Simulation summary

Q: What does RPBE give for the (110) surface of MoSi2-type Ti2Zn [I4/mmm] (8.5 Å film)?
A: The work function is 3.30 eV.